DFT-HSE06 predicts that monoclinic Li2YMnSe4 (#10) has a calculated band gap of 0.00 eV.